Computed values

| compound | space group | case | method | remark | surface formation energy [J m⁻²] |
|---|---|---|---|---|---|
| Ni₂ZnCu | Fm3̄m, cubic | (110) face, 6.0 Å film | WC | doubtful: it includes the strain energy of another functional's geometry | 2.0 |
| MoGeSi | Pnma | (100) surface, 12.4 Å film | PBE | doubtful: it includes the strain energy of another functional's geometry | 2.0 |
| WGeSi | I4mm, tetragonal | (110) face, 11.5 Å film | PBEsol | - | 2.3 |
| Zr₂Au | I4/mmm, tetragonal | (100) face, 9.9 Å film | rev-vdW-DF2 | doubtful: it includes the strain energy of another functional's geometry | 2.0 |
| SnC | P3m1 | (11-20) surface, 7.1 Å film | PET-OMat-S (machine-learned potential) | - | 0.9 |
| Ti₂CS MAX phase | - | (112̄0) face, 6.3 Å film | PET-OMat-S (machine-learned potential) | - | 2.2 |
| In₄GaAs₂Sb₃ | Cm, monoclinic | (010) face, 8.9 Å film | r2SCAN | - | 0.4 |
| Pt₂InAs | Pmn2₁, orthorhombic | (100) face, 7.4 Å film | PBEsol | - | 1.2 |